First-principles data

Cu₅Sn intermetallic [F4̄3m], zinc at the tin position, 1-in-4 replacement by DFT (PBEsol) => density of states within about 0.4 eV of the Fermi level 0.385 states/eV per atom
Ca3Ag2Al7 [R-3m], Cd substituting for Ag, 1 in 8 by DFT (PBEsol) => density of states within about 0.4 eV of the Fermi level 0.389 states/eV per atom
A15 Nb₃Si, magnesium at the silicon position, 1-in-8 replacement by r²SCAN+D3(BJ)-ATM => density of states within about 0.4 eV of the Fermi level 1.036 states/eV per atom
Y8SnSb3Te4 [R-3m], neutral Sb vacancy, 32-atom cell by DFT (PBEsol) => density of states within about 0.4 eV of the Fermi level 0.402 states/eV per atom
CaIr₂Sn₂ intermetallic [P4/nmm] by DFT (LDA) => density of states within about 0.4 eV of the Fermi level 0.481 states/eV per atom
hafnium platinum antimonide (Hf₂Pt₉Sb) [P4/mmm], scandium at the hafnium position, 1-in-4 replacement by DFT (PBEsol) => density of states within about 0.4 eV of the Fermi level 0.382 states/eV per atom
AsRh₆Sb₃Sr [P6̄m2] by DFT (r2SCAN) => density of states within about 0.4 eV of the Fermi level 0.450 states/eV per atom
As₂Au₂C₄TaZr₇ [Cm], large pair separation by hybrid DFT (HSE06) => density of states within about 0.4 eV of the Fermi level 0.417 states/eV per atom
VMoC [P3m1] by SOGGA11 => density of states within about 0.4 eV of the Fermi level 0.521 states/eV per atom, shear modulus (Hill average) 135.6 GPa, Young's modulus (Hill average) 338.2 GPa, elastic constant C11 451.7 GPa, elastic constant C12 98.95 GPa, elastic constant C13 121.1 GPa
Ta₁₁Ru intermetallic [Immm] by HISS => density of states within about 0.4 eV of the Fermi level 0.818 states/eV per atom
yttrium iridium phosphide (Y₂Ir₅P₂) [P4/mmm] by DFT (PBEsol) => density of states within about 0.4 eV of the Fermi level 0.362 states/eV per atom
I₂PdTe, sulfur at the iodine position (2-fold site) in a sheet, 25% S-doped by DFT (PBEsol) => density of states within about 0.4 eV of the Fermi level 0.531 states/eV per atom